First-principles data

ferroelectric orthorhombic Hf0.5Zr0.5O2 (space group Pca21) with 1.56% of the anion sites occupied by Se (stress-free, one quasi-random Hf16Zr16O63Se cell) was studied in DFT-LDA (remark: not checked against measurements), where its theoretical bandgap energy (counting any defect levels) equals 3.0 eV.

Within HSE06 on r2SCAN+rVV10 geometries, wurtzite AlN alloyed with Zn and Ge at 4.17% and 4.17% of the cation sites, respectively (stress-free, one quasi-random Al44Zn2Ge2N48 cell) (remark: this method missed its lab check) is found to have a theoretical bandgap energy (counting any defect levels) of 5.0 eV.